Calculated properties

crystal & theory & result \\
\hline
Σ5(210) grain boundary in Cu, second form, with C in hole 1, in a 2-fold cell & PET-MAD (a learned potential) & segregation energy normalised per defect -0.797 eV; E_GB 0.832 J/m²; excess free volume 0.313 Å \\
Si hopping along Si⁰-Si³⁺-O at a Si(110)/SiO2 interface, model D (entry 18: Si-Si 2.36 Å, Si-O-Si 129°) at -2.0% strain & PET-MAD (a learned potential) & reaction energy ΔE for the diffusion step 0.549 eV; diffusion barrier 1.24 eV \\
Σ9(221) boundary in cobalt with nitrogen segregated to interstitial site 1 & r2SCAN (VASP) & segregation energy normalised per defect -0.682 eV \\
Al-doped a-Ti0.50(Si,Ge)0.50/Si0.5Ge0.5 interface (sample 9, dopant on Si site 2 in layer 1, coordination 1 Ti + 2 Ge + 2 Si) & a tunnelling model on HSE06+SOC & log base 10 of the area-specific contact resistance in Ω cm² -8.89 \\
Sb-for-Si substitution at plane 4, site 6 (4-fold coordinated by Si) in wide sample 6 of the a-Ti0.50Si0.50-on-Si contact & r2SCAN (VASP, unrelaxed) & segregation energy E_seg from the bulk -0.444 eV; change in electron Schottky barrier height -0.426 eV \\
oxygen on a monolayer of Ru on Ir(111) at +7% strain & BEEF-vdW (Quantum ESPRESSO) & E_ad of O at 1/4 ML coverage -2.97 eV; E_ads(O) from 1/4 to 1/2 ML -2.30 eV; work function change at 1/4 ML 0.26 eV; perpendicular O vibrational frequency at 1/4 ML 395 1/cm \\
single B hop via Si⁰-Si²⁺-O (Si(111)/SiO2 interface, model A, entry no. 60, r(Si-Si) = 2.39 Å, θ(Si-O-Si) = 147°, strain ε = -3.1%) & PET-MAD (a learned potential) & reaction energy ΔE for the diffusion step 0.762 eV; diffusion barrier 1.15 eV \\
O2 on Ta(110), with oxygen at 1/4 ML & PET-MAD (a learned potential) & O2 dissociation activation energy E_a 0.00 eV; ΔE for dissociative adsorption of O2 -11.3 eV \\
InI + H3SiH2Si–GeH3 insertion reaction & CCSD(T) at the basis limit & barrier to insertion 165.33 kJ mol⁻¹; net energy change from reactants to products -2.53 kJ mol⁻¹; S–T gap of the attacking species 289.02 kJ mol⁻¹ \\
O* on Mo_ML/W(110) after O2 exposure (3 L, T = 300 K) & kinetic Monte Carlo on the mean of r2SCAN and BEEF-vdW & surface coverage of O atoms 0.35 ML \\
B in a void of the film (site 1, with 2 Co as neighbours) at a contact of amorphous Co0.50Si0.50 on Si, sample 4 & DFT (r2SCAN) & dopant-induced volume change 2.48 Å³; residual energy after dopant removal -0.022 eV; absolute residual ΔV after dopant removal 0.87 Å³ \\
atomic oxygen on a +5% strained Al(111) surface & BEEF-vdW (Quantum ESPRESSO, free layers: 2, k points: 12, layers: 6) & E_ad of O at 1/4 ML coverage -4.24 eV; E_ads(O) from 1/4 to 1/2 ML -4.75 eV; differential O adsorption energy from 1/2 to 1 ML -5.26 eV; work function change at 1/4 ML -0.13 eV; perpendicular O vibrational frequency at 1/4 ML 341 1/cm \\
copper sigma-11 (332) grain boundary & DFT (r2SCAN) & E_GB 0.789 J/m²; excess free volume 0.243 Å; grain boundary specific resistivity 0.1839 fΩ m² \\
exchange reaction of CF2 with F3Si-OSiF3 & MP2 (PySCF, basis: jun-cc-pV(Q+d)Z) & ΔE‡ 1.573 eV; net energy change on reaction -0.289 eV \\
In for Si in plane 3 (site 4, with 4 Si as neighbours) at a contact of amorphous Ti0.50Si0.50 on Si, sample 8 & r2SCAN (VASP, relaxed, spin orbit: False) & segregation energy E_seg from the bulk -0.641 eV; change in electron Schottky barrier height 0.511 eV; dopant-induced volume change 6.98 Å³ \\
Σ11(113) Ir grain boundary with Cl segregated to interstitial site 2 & PET-MAD (a learned potential) & segregation energy normalised per defect -1.58 eV; excess free volume 1.35 Å \\
Σ9(221) grain boundary in Ir with H at interstitial sites 1 and 2 & PET-MAD (a learned potential) & segregation energy normalised per defect -0.742 eV; excess free volume 0.425 Å \\
As for Si in plane 3 (site 1, with 4 Si as neighbours) at a contact of amorphous Ti0.50Si0.50 on Si, sample 14 & PET-MAD (a learned potential, unrelaxed) & segregation energy E_seg from the bulk 0.195 eV \\
As-doped a-Co0.50Si0.50/Si contact (sample 2, dopant on Si site 1 in plane 3, with 4 Si neighbors) & DFT (r2SCAN) & dopant-induced volume change 1.94 Å³; residual energy after dopant removal 0.00011 eV; absolute residual ΔV after dopant removal 0.31 Å³ \\
S in a void on the film side of the a-Ti0.50Si0.50/Si interface (sample 23, site 1, coordinated by 2 Ti and 3 Si) & a tunnelling model on r2SCAN (VASP, relaxed) & log base 10 of the area-specific contact resistance in Ω cm² -9.21 \\
H hopping along Si⁰-Si²⁺-O at a thick Si(001)/SiO2 interface, model D (entry 16: Si-Si 2.31 Å, Si-O-Si 132°) with charge +1 & PET-MAD (a learned potential) & defect formation energy relative to the atom in c-Si and an equally charged host -0.112 eV; reaction energy ΔE for the diffusion step 0.0677 eV \\
(11-21) grain boundary in Ru with interstitial O at site 3 & LDA (SIESTA, unrelaxed, minimal basis) & grain boundary specific resistivity 0.3541 fΩ m² \\
oxygen on Re(0001) & HSE06 (VASP, free layers: 2, k points: 12, layers: 4) & E_ad of O at 1/4 ML coverage -3.64 eV; E_ads(O) from 1/4 to 1/2 ML -3.42 eV; differential O adsorption energy from 1/2 to 1 ML -2.93 eV; work function change at 1/4 ML 0.077 eV \\
Al substituting for Si in atomic layer 2 of the interface between amorphous Ti0.50Si0.50 and Si (site 1, coordinated by 1 Ti and 4 Si, sample 7) & DFT (r2SCAN) & dopant-induced volume change 4.80 Å³; residual energy after dopant removal 0.00036 eV; absolute residual ΔV after dopant removal 0.16 Å³ \\
atomic oxygen on a -3% strained Ir(111) surface & r2SCAN (VASP, free layers: 2, layers: 4) & E_ad of O at 1/4 ML coverage -1.56 eV; E_ads(O) from 1/4 to 1/2 ML -1.17 eV; differential O adsorption energy from 1/2 to 1 ML 0.125 eV; work function change at 1/4 ML 0.24 eV \\
Ge diffusion step in oxygen-deficient amorphous SiO2 (one O vacancy, pathway Si3+–Si3+–O, entry 6, r(Si–Si) = 2.32 Å, θ(Si–O–Si) = 155°) & PET-MAD (a learned potential) & E_form vs. the atom in crystalline Si 3.16 eV; reaction energy ΔE for the diffusion step 0.541 eV \\
In for Si in plane 1 (site 2, with 1 Ti, 1 Ge and 3 Si as neighbours) at a contact of amorphous Ti0.50(Si,Ge)0.50 on Si0.5Ge0.5, wide sample 9 & r2SCAN (VASP, relaxed) & segregation energy E_seg from the bulk -0.939 eV; change in electron Schottky barrier height 0.0309 eV; dopant-induced volume change 6.05 Å³ \\
substitutional B on Si site 1 (2 Ge and 2 Si neighbors) in layer 2 of the a-Ti0.50(Si,Ge)0.50/Si0.5Ge0.5 interface (sample 18) & DFT (r2SCAN) & dopant-induced volume change -9.89 Å³; residual energy after dopant removal 0.00027 eV; absolute residual ΔV after dopant removal 0.17 Å³ \\
atomic oxygen on the W(110) surface following a 10 L O2 exposure at 300 K & r2SCAN (VASP) & adsorption energy of the last-adsorbed oxygen atoms -4.31 eV; average oxygen chemisorption energy -4.26 eV \\
atomic oxygen on a +0.8% strained Co(0001) surface & r2SCAN (VASP, free layers: 2, k points: 12, layers: 4) & E_ad of O at 1/4 ML coverage -2.78 eV; E_ads(O) from 1/4 to 1/2 ML -1.91 eV; differential O adsorption energy from 1/2 to 1 ML -1.07 eV; work function change at 1/4 ML 0.57 eV \\
atomic oxygen on a -3% strained Ni(111) surface & the mean of r2SCAN and BEEF-vdW & E_ad of O at 1/4 ML coverage -2.22 eV; E_ads(O) from 1/4 to 1/2 ML -1.02 eV; differential O adsorption energy from 1/2 to 1 ML 0.671 eV; work function change at 1/4 ML 0.95 eV; perpendicular O vibrational frequency at 1/4 ML 534 1/cm; energy of interchanging the first and second layers of the O-covered surface 0.00 eV atom⁻¹ \\
CO leaving H3Si-OCF & OrbMol (a learned potential, on PBE0 structures) & ΔE‡ 0.583 eV; net energy change on reaction -2.223 eV \\